Computed values

pristine GaN(10-10) after adsorption of 1.0 HBr/nm², 0.99 nm² cell by r²SCAN+rVV10 (remark: from a provisional projection) -> mean ICOHP of the intact back bonds to Ga before the modification (surface N bonded to 1 H of the added atoms) -7.05 eV, mean ICOHP of the intact back bonds to Ga after the modification (surface N bonded to 1 H of the added atoms) -5.56 eV